First-principles data

- Ca3In2O6 (space group I4/mmm), at 6 GPa: r²SCAN mean atomic volume 14 A^3/atom
- Fe2TaTi5 (space group P-4m2): HSE mean atomic volume 15 A^3/atom